Simulation summary

| Crystal | Symmetry | System | Functional | Result |
|---|---|---|---|---|
| SrLaNiCu2 | Cmcm | (010) surface, no spin | r²SCAN | WF 2.46 eV |
| BiPO₄ | #141 | - | a fit to the RPA's screening (on r2SCAN's bands) | screening wavenumber 1.36 Å⁻¹ |
| Ti2ZnAl | P4/mmm | - | GGA-PBEsol | modulus of rigidity 61 GPa; elastic modulus 156 GPa |
| LiCoC₄O₄ | #215 | - | r2SCAN+rVV10 | volume 16.9 Å^3/atom |